rev-vdW-DF2 run on RuO(CH₂CHCHCH₂)(a) → Ru(CH₂CHCHCH₂)(a) + O(a) on the Ru(10-11) facet (remark: this method missed its lab check) finished: activation energy from the adsorbed reactant = 0.30 eV
RPBE//rev-vdW-DF2 run on C₂H₅(a) → CH₃CH(a) + H(a) on the Mo(110) facet finished: activation energy from the adsorbed reactant = 0.63 eV